Calculated properties

Formula; Case; Method; Remark; Isotropic ¹³⁷Ba hyperfine coupling a [MHz]; Anisotropic ¹³⁷Ba hyperfine parameter b (A∥ = a + 2b) [MHz]
baddeleyite-type HfO2; Ba incorporated on the Hf sublattice next to Nb incorporated on the Hf sublattice, charge -2, spin 1/2, about C1 symmetry, nucleus: Ba with 7 O at 2.37 to 2.59 Å, part of the defect, 3.34 Å from the atom with the most spin; DD-PBE0 on HSE06 geometries; the isotropic part lacks core polarization; -2.47; 0.40